Calculated properties

r²SCAN predicts that an O atom (bonded to 1 In, 1 Ga and 2 Zn at 1.89 to 2.16 Å) in a-InGaZnO4 model prepared by cooling at 3 K/ps (pristine, quenched model 4) (remark: such values missed their lab check; a learned potential made the glass) has a ¹⁷O quadrupolar coupling constant C_Q of -2.62 MHz and an EFG asymmetry parameter η of 0.55.

LAK on r2SCAN geometries predicts that an O atom (bonded to 3 Ga at 1.85 to 1.92 Å) (the higher in coupling of 2 such) in a-Ga2O3 (pristine, quenched model 4) (remark: such values missed their lab check; a learned potential made the glass) has a ¹⁷O quadrupolar coupling constant C_Q of 6.07 MHz.

r2SCAN with semicore states predicts that an O atom (bonded to 2 Ga and 1 Zn at 1.85 to 1.95 Å) in amorphous In-Ga-Zn oxide (In:Ga:Zn = 1:1:2) (defect-free, quenched sample 3) (remark: such values missed their lab check; a learned potential made the glass) has a ¹⁷O quadrupolar coupling constant C_Q of 3.52 MHz.

LAK on r2SCAN geometries predicts that an O atom (bonded to 2 Ga; 3.73 Å from the defect) at an O vacancy holding one H (charge +1; as H on metal; the missing O was bonded to 2 In, 1 Ga and 1 Zn; nearest metals Ga at 1.9 Å, Zn at 2.5 Å, In at 2.7 Å, In at 3.1 Å and In at 3.6 Å) in amorphous oxide with a metal composition of In:Ga:Zn = 3:2:1 (remark: such values missed their lab check; a learned potential made the glass) has a ¹⁷O quadrupolar coupling constant C_Q of 5.20 MHz.

r²SCAN gives an O atom (bonded to 1 In, 2 Ga and 1 Zn; to 1 In and 2 Zn without the defect; 2.57 Å from the defect) at interstitial H (charge -1; as H on metal; nearest metals Zn at 1.6 Å, In at 2.0 Å, In at 3.3 Å, Ga at 3.4 Å and In at 3.6 Å) in amorphous oxide with a metal composition of In:Ga:Zn = 2:2:1 (remark: such values missed their lab check; a learned potential made the glass; usually not the lowest form at this charge; includes a lasting rearrangement of the glass) a ¹⁷O quadrupolar coupling constant C_Q of -3.04 MHz and an EFG asymmetry parameter η of 0.85.

LAK on r2SCAN geometries gives an O atom (bonded to 2 Ga and 2 Zn at 1.84 to 2.17 Å) in amorphous oxide with a metal composition of In:Ga:Zn = 4:2:3 (pristine, quenched model 1) (remark: such values missed their lab check; a learned potential made the glass) a ¹⁷O quadrupolar coupling constant C_Q of -2.46 MHz.

r²SCAN gives an O atom (bonded to 2 In and 1 Ga; 2.63 Å from the defect) at an O vacancy (charge +2; the missing O was bonded to 2 In and 1 Ga; nearest metals Ga at 2.0 Å, In at 2.0 Å, In at 2.9 Å, In at 3.4 Å and Ga at 3.5 Å) in amorphous oxide with a metal composition of In:Ga:Zn = 1:2:1 (remark: such values missed their lab check; a learned potential made the glass; includes a lasting rearrangement of the glass) a ¹⁷O quadrupolar coupling constant C_Q of 5.81 MHz and an EFG asymmetry parameter η of 0.10.

LAK on r2SCAN geometries predicts that an O atom (bonded to 2 Ga and 1 Zn at 1.84 to 1.98 Å) in amorphous oxide with a metal composition of In:Ga:Zn = 1:3:2 (pristine, quenched model 4) (remark: such values missed their lab check; a learned potential made the glass) has a ¹⁷O quadrupolar coupling constant C_Q of 5.57 MHz.

r²SCAN predicts that an O atom (bonded to 1 Ga and 3 Zn; 2.46 Å from the defect) at an O vacancy holding one H (charge -1; as H on metal; the missing O was bonded to 2 Ga and 2 Zn; nearest metals Ga at 1.3 Å, Zn at 1.8 Å, Zn at 2.0 Å, Zn at 3.1 Å and Ga at 3.6 Å) in amorphous oxide with a metal composition of In:Ga:Zn = 1:3:6 (remark: such values missed their lab check; a learned potential made the glass; metals trap two of the electrons, and in HSE06 such forms are almost never as stable as charge +1; includes a lasting rearrangement of the glass) has a ¹⁷O quadrupolar coupling constant C_Q of 1.12 MHz and an EFG asymmetry parameter η of 0.53.

r²SCAN predicts that an O atom (bonded to 1 In and 2 Ga; 3.62 Å from the defect) at an O vacancy holding one H (charge -1; as H on metal; the missing O was bonded to 1 In and 2 Ga; nearest metals In at 1.5 Å, Ga at 1.7 Å, Ga at 2.7 Å, Ga at 3.5 Å and In at 3.7 Å) in a-In-Ga-O (cation ratio In:Ga = 1:1) (remark: such values missed their lab check; a learned potential made the glass; metals trap two of the electrons, and in HSE06 such forms are almost never as stable as charge +1) has a ¹⁷O quadrupolar coupling constant C_Q of 5.54 MHz and an EFG asymmetry parameter η of 0.08.

r²SCAN predicts that an O atom (bonded to 4 In; 3.82 Å from the defect) at interstitial H (charge +1; as a hydroxyl; nearest metals In at 2.6 Å, Zn at 2.6 Å, In at 2.7 Å, In at 3.1 Å and In at 3.2 Å) in a-In-Zn-O (cation ratio In:Zn = 2:1) (remark: such values missed their lab check; a learned potential made the glass; includes a lasting rearrangement of the glass; the sign means little, as η is near 1) has a ¹⁷O quadrupolar coupling constant C_Q of -2.09 MHz and an EFG asymmetry parameter η of 0.92.

r²SCAN gives an O atom (bonded to 3 In and 1 Zn; 3.32 Å from the defect) at interstitial H (charge +1; as a hydroxyl; nearest metals Zn at 2.2 Å, Ga at 2.5 Å, In at 2.7 Å, In at 2.7 Å and In at 2.7 Å) in amorphous In-Ga-Zn oxide (In:Ga:Zn = 5:1:3) (remark: such values missed their lab check; a learned potential made the glass; the structure isn't a minimum in HSE06) a ¹⁷O quadrupolar coupling constant C_Q of 1.99 MHz and an EFG asymmetry parameter η of 0.71.

r²SCAN gives an O atom (bonded to 1 In, 1 Ga and 1 Zn; 3.80 Å from the defect) at interstitial H (charge -1; as H on metal; nearest metals Ga at 1.7 Å, Ga at 1.7 Å, Ga at 2.8 Å, Ga at 3.1 Å and Zn at 3.3 Å) in amorphous oxide with a metal composition of In:Ga:Zn = 2:1:1 (remark: such values missed their lab check; a learned potential made the glass; usually not the lowest form at this charge) a ¹⁷O quadrupolar coupling constant C_Q of 5.31 MHz and an EFG asymmetry parameter η of 0.52.